First-principles data

PBEsol on HSE06 geometries gives an iron-for-gallium substitution complexed with a gallium monovacancy in GaN (charge -2, spin 3, about C1 symmetry, nucleus: Ga with 4 N at 1.86 to 1.98 Å, 3.13 Å from the atom with the most spin, mean of 2 alike) (remark: not a gapped ground state in this method; the isotropic part lacks core polarization) a Fermi contact term for ⁶⁹Ga of 19.8 MHz and a ⁶⁹Ga anisotropic hyperfine parameter b (A∥ = a + 2b) of 1.77 MHz.
DD-PBE0 on HSE06 geometries gives a copper-for-gallium substitution in beta-Ga2O3 (charge 0, spin 1, on the Ga site with 6 O at a mean 2.00 Å, about Cs symmetry, nucleus: Ga with 4 O at 1.83 to 1.87 Å, 3.28 Å from the atom with the most spin) (remark: the isotropic part lacks core polarization) a Fermi contact term for ⁶⁹Ga of -7.18 MHz and a ⁶⁹Ga anisotropic hyperfine parameter b (A∥ = a + 2b) of 0.45 MHz.
HSE06 predicts that an aluminum-for-gallium substitution complexed with an oxygen self-interstitial in InGaZnO4 (P2/m, No. 10) (Ga and Zn ordered in rows, charge +1, spin 1/2, about Cs symmetry, nucleus: Ga with 5 O at 1.89 to 2.06 Å, 4.28 Å from the atom with the most spin) (remark: the isotropic part lacks core polarization) has a Fermi contact term for ⁶⁹Ga of -1.28 MHz and a ⁶⁹Ga anisotropic hyperfine parameter b (A∥ = a + 2b) of 0.15 MHz.